Calculated properties

Within HSE06 on r²SCAN geometries, a Ga atom (neighbours O at 1.94, 1.94, 2.00 and 2.09 Å; nearest metal Zn at 2.90 Å; 1.97 Å from the defect) with the most spin in its sphere at an O vacancy with two H 2.4 and 2.7 Å away (charge +1; as H2; the missing O was bonded to 1 In, 1 Ga and 1 Zn; the metals nearest to the vacant site are Ga at 2.0 Å, Zn at 2.0 Å, In at 2.9 Å, Ga at 3.1 Å and Ga at 3.2 Å) in amorphous oxide with a metal composition of In:Ga:Zn = 1:2:1 (remark: a learned potential made the glass; this form is never the stable one in HSE06) is found to have a s-orbital spin population in the atom's PAW sphere of 0.111 electrons, a l = 1 projected spin population in the atom's PAW augmentation sphere of 0.110 electrons and a d-projected spin population within the atomic PAW sphere of 0.009 electrons.

Within r2SCAN, Si_Hf in zircon-type hafnium(IV) silicate (net spin 1 μB at charge -1 and 0 μB at charge -2) (remark: from an extrapolated curve; such barriers missed their lab check, and real ones can be far lower) is found to have a hole capture barrier Eb (classical, CCD, initial charge state q = -2) of 2.28 eV.

Within r2SCAN, Zn-doped Σ5 (310)[001] symmetric tilt grain boundary in fcc Rh (1.09 solute atoms per nm²) (remark: this method missed its lab check) is found to have a segregation energy at the most stable site, relative to the most stable site in bulk Rh (negative = bound) of -0.15 eV.

Within r2SCAN, the Si_Ga–Be_Ga complex in GaN (gallium mononitride) (charge 0, Cs symmetry, local vibrational mode: the 6th highest of 9, in a phonon gap) (remark: its lab check passed, but had no case like this) is found to have a harm. freq. of 473 cm^-1.

Within HSE06 ΔSCF on HSE06+D3(BJ) geometries, an S atom (bonded to 3 W at 2.37 to 2.38 Å; 3.2 Å from the defect's centre; 1.4 Å into the monolayer WS2 from the other interface) at an S vacancy (charge -1; spin moment 1 μB; 1.5 Å into the monolayer WS2 from the interface) in a stack of a-HfO2-coated WS2 monolayer (remark: atoms' shifts narrowly missed their lab check; one small model of the interface; the mean of any spin-split line) is found to have a S 2p CLS referenced to the mean line inside the monolayer WS2 without the defect of -0.61 eV.

A Zn atom (bonded to 4 O; 3.81 Å from the defect) at an O vacancy holding one H (charge -1; as H on metal; the missing O was bonded to 1 In and 2 Zn; nearest metals Zn at 1.2 Å, In at 1.8 Å, Zn at 2.0 Å, Zn at 3.2 Å and Zn at 3.3 Å) in amorphous In-Ga-Zn oxide (In:Ga:Zn = 2:1:3) was studied in r2SCAN (remark: not checked against measurements; a learned potential made the glass; it may ionize in a larger cell; metals trap two of the electrons, and in HSE06 such forms are almost never as stable as charge +1; without the cell's charged background, about 0.2 eV higher per unit of positive charge; with the core hole its sign may differ), where its initial-state Zn 1s core-level binding energy shift relative to the Zn average in the defect-free film equals -0.41 eV and its initial-state chemical shift of the Zn 1s XPS binding energy from the same atom's defect-free value equals 0.00 eV.

Within r²SCAN+rVV10, a wurtzite-phase Zn0.67Mg0.33O (0001) layer between two grounded C-terminated TiC (111) contacts (8 cation planes thick, ordered alloy with zigzag chains of the rarer cation, rock-salt TiC strained to fit the film, single domain, planes counted from the interface that the polarization points away from) (remark: not checked against measurements; the electrode is strained by up to 6.1%; an electrode reconstructed; an interface reacted) is found to have a DOS(EF) of cation plane 1 of 0.012 per eV per cation, a DOS(EF) of cation plane 2 of 0.00027 per eV per cation, a DOS(EF) of cation plane 3 of 1.6e-05 per eV per cation, a DOS(EF) of cation plane 4 of 3.4e-06 per eV per cation, a DOS(EF) of cation plane 5 of 1.5e-05 per eV per cation and a DOS(EF) of cation plane 6 of 0.00035 per eV per cation.

An O atom (neighbours Zn at 2.05 Å (which has 4 O), In at 2.12 Å (6 O), In at 2.15 Å (5 O), In at 2.31 Å (7 O)) in amorphous ternary oxide containing indium and zinc in a mole ratio of 1 to 1 (defect-free, quenched sample 7, 1 eV broadening, energy scale calibrated to ZnO's measured peak) was studied in r²SCAN with a full core hole (remark: such values missed their lab check; a learned potential made the glass), where its O K-edge onset energy (σ = 0.25 Mb) equals 531.51 eV, its absorption-weighted mean photon energy ⟨E⟩ at the O K edge from 528 to 548 eV equals 538.41 eV, its O K-edge XANES peak energy (peak 1 of 3) equals 533.2 eV, its O K-edge NEXAFS peak energy (2nd peak out of 3) equals 536.5 eV and its E_peak (O K-edge absorption, peak 3 of 3) equals 546.5 eV.